Computed values

Calculations on the reaction O-H* + O-Fe(iPr-amd)* → (O)2Fe* + HiPr-amd (later ligand exchange; following O-H* + Fe(iPr-amd)2 → O-Fe(iPr-amd)* + HiPr-amd; the grafted Fe is bonded to one O of the surface; iPr-amd = N,N'-diisopropylacetamidinato) on amorphous SiO2 with 4.1 OH per nm² (1.45 nm² cell) with rev-vdW-DF2//r2SCAN+rVV10 (remark: not checked against measurements; one patch of a glass that a learned potential made) yield a reaction energy (to the separated products, at the best site found) of 1.24 eV.

Calculations on an O atom (neighbours Zn at 1.92 Å (which has 4 O), Zn at 1.97 Å (4 O), Zn at 2.03 Å (3 O), Zn at 2.04 Å (4 O); 3.44 Å from the defect) at an O vacancy (charge 0; the missing O was bonded to 4 Zn; nearest metals Zn at 1.6 Å, Zn at 1.9 Å, Zn at 1.9 Å, Zn at 3.0 Å and In at 3.6 Å) in a-In–Ga–Zn–O with cation ratio In:Ga:Zn = 1:1:4 (broadening = 1 eV, energy calibrated to expt. ZnO peak) with r2SCAN with half a core hole (remark: such values missed their lab check; a learned potential made the glass) yield an onset of the O K-edge absorption (where the cross-section reaches 0.25 Mb) of 531.73 eV, a centroid of the O K-edge absorption (over 528 to 548 eV) of 538.54 eV and a peak energy of the O K-edge absorption (the only peak) of 535.9 eV.

Calculations on an N atom (in C8H20N2Si; bonded to H, C and Si, and to Ir of the surface) of reacted SiH2(NHtBu)2 (split into C8H20N2Si (on Ir) and 2 × H (on Ir)) on clean (111) surface of iridium (surface coverage 0.63 nm⁻²) with PBEsol ΔSCF on r2SCAN+rVV10 geometries (remark: not checked against measurements; other products may be lower) yield a core-level N 1s binding-energy shift (relative to N bonded to H, C and Si in gaseous SiH2(NHtBu)2, after adding the adsorbate-free surface's work function) of 0.50 eV.

Calculations on an N atom (bonded to 2 C and Sn; one of 3 alike) of intact adsorbed Sn(NMe2)4 on silicon (100) surface in the 2×1 reconstruction with one fluorine atom bonded to each dimer atom (surface coverage 0.85 nm⁻²) with r2SCAN+rVV10 (remark: at best metastable, as a reacted form is lower) yield a shortest bond length N-C of 1.45 Å, a longest bond length N-C of 1.46 Å, a bond length N-Sn of 2.01 Å and a height above the adsorbate-free surface's top heavy atom of 2.6 Å.

Calculations on substitutional La on the Zr site neighboring substitutional Ta on the Hf site in ordered Hf₀.₅Zr₀.₅O₂ (space group Pc, no. 7) (ordered alloy, ground-state structure in each charge state) with DFT (r2SCAN) (remark: not checked against measurements) yield a lowest principal value of the elastic dipole (positive if it expands the crystal) (charge 0) of 11.0 eV, a middle principal value of the elastic dipole (positive if it expands the crystal) (charge 0) of 12.1 eV and a highest principal value of the elastic dipole (positive if it expands the crystal) (charge 0) of 18.8 eV.

With r2SCAN+rVV10, we obtain for the band of the bend of NH bonded to two Si (2 modes per cell) at the reacting site before the step N-H* + B2H6 → N-B2H5* + H2 on β-Si₃N₄(0001) functionalized with NH₂ at 6.0/nm² and NH at 6.0/nm² (cell area 1.5 nm²) (remark: such values missed their lab check in r2SCAN+rVV10) a harmonic wavenumber of the band's lowest mode of 1206 cm-1, a harmonic wavenumber of the band's highest mode of 1220 cm-1, a harmonic wavenumber (as seen by a field normal to the surface) of 1220 cm-1 and a harmonic wavenumber (as seen by a field parallel to the surface) of 1210 cm-1.

With rev-vdW-DF2 with spin-orbit coupling, we obtain for a bilayer of GaSe-type Ga2SSe (Se-Ga-Ga-S from the bottom) on HfS2 in AbC BaaB stacking (stacking sequence read from the bottom up, capital letters denote anions, lattice-matched by strain) (remark: not checked against measurements) a valence band maximum relative to the vacuum above (at Γ) of -6.203 eV, a share of the valence band maximum on layer 1 from the bottom of 0.00 %, a share of the valence band maximum on layer 2 from the bottom of 100 %, a conduction band minimum relative to the vacuum above (at M) of -5.578 eV, a share of the conduction band minimum on layer 1 from the bottom of 99 % and a share of the conduction band minimum on layer 2 from the bottom of 1 %.

With optB88-vdW//rev-vdW-DF2, we obtain for the reaction CH2CCH2* + O* → CH2CCH* + OH* on Pt(111) (remark: the same calculation in rev-vdW-DF2 missed its lab check) an activation barrier from the separately adsorbed reactants of 1.32 eV.